First-principles data

We ran LDA on LiBC in P-6m2 and found that its average DOS within approximately ±0.2 eV of the Fermi level is 0.050 states/eV per atom. We ran r²SCAN on B2 NiAl (+1% uniaxial strain along [110]) (remark: without LO-TO splitting) and found that its highest Γ-point phonon frequency is 313 cm⁻¹.